formula & symmetry & method & result \\
\hline
rhombohedral Br$_{9}$Cs$_{3}$HgMn$_{2}$ & R3m, rhombohedral & HSE & theoretical smallest direct gap 2.39 eV; bandgap calculated with spin–orbit coupling (SOC) 2.37 eV \\
trigonal barium zincate & P3$_{1}$21, trigonal & HSE & theoretical smallest direct gap 3.96 eV; bandgap calculated with spin–orbit coupling (SOC) 3.93 eV \\
monoclinic CoO$_{7}$P$_{2}$Pd & C2, monoclinic & HSE & theoretical smallest direct gap 2.67 eV \\
CdSe6Br2 & C2/m & HSE & theoretical smallest direct gap 2.24 eV; bandgap calculated with spin–orbit coupling (SOC) 2.08 eV \\
monoclinic CaF$_{5}$Sb & P2$_{1}$/c, monoclinic & HSE & theoretical smallest direct gap 5.82 eV; bandgap calculated with spin–orbit coupling (SOC) 5.74 eV; theoretical smallest direct gap including spin–orbit coupling (SOC) 5.77 eV \\
trigonal F$_{6}$SbTlZn & P3, trigonal & r²SCAN & theoretical smallest direct gap 4.71 eV; bandgap calculated with spin–orbit coupling (SOC) 4.38 eV \\
trigonal Cl$_{6}$InMgSc & P-31c, trigonal & r2SCAN+rVV10 & theoretical smallest direct gap 2.82 eV \\
trigonal O$_{6}$RuSrTe & P312, trigonal & GW (G0W0 from r2SCAN) & theoretical smallest direct gap 1.41 eV; quasiparticle residue at the top of the valence band 0.68; spectral weight of the quasiparticle peak at the CBM 0.70 \\
LaMnSe3 & P21/c & HSE & theoretical smallest direct gap 0.45 eV \\
C16H10AgClN2O4 & Pc & r2SCAN+rVV10 & theoretical smallest direct gap 2.10 eV \\
KTl2CrBr6 & R-3 & r2SCAN+U+rVV10 & theoretical smallest direct gap 1.99 eV; bandgap calculated with spin–orbit coupling (SOC) 1.78 eV \\
tetragonal Br$_{4}$CuTl$_{2}$ & P4/mmm, tetragonal & HSE & theoretical smallest direct gap 1.78 eV; bandgap calculated with spin–orbit coupling (SOC) 1.68 eV \\
C10H16BrN3 & Cc & r2SCAN+rVV10 & theoretical smallest direct gap 4.80 eV \\
RbKLi2Te2 & P4mm & HSE & theoretical smallest direct gap 3.24 eV; bandgap calculated with spin–orbit coupling (SOC) 2.95 eV; theoretical smallest direct gap including spin–orbit coupling (SOC) 2.97 eV \\
tetragonal CdMg$_{2}$O$_{4}$Zn & I-42m, tetragonal & GW (G0W0 from r2SCAN) & theoretical smallest direct gap 3.64 eV; quasiparticle residue at the top of the valence band 0.76; spectral weight of the quasiparticle peak at the CBM 0.82; bandgap calculated with spin–orbit coupling (SOC) 3.63 eV; theoretical smallest direct gap including spin–orbit coupling (SOC) 3.63 eV \\
AcP5 & P21/m & HSE & theoretical smallest direct gap 1.19 eV; bandgap calculated with spin–orbit coupling (SOC) 0.47 eV; theoretical smallest direct gap including spin–orbit coupling (SOC) 1.17 eV \\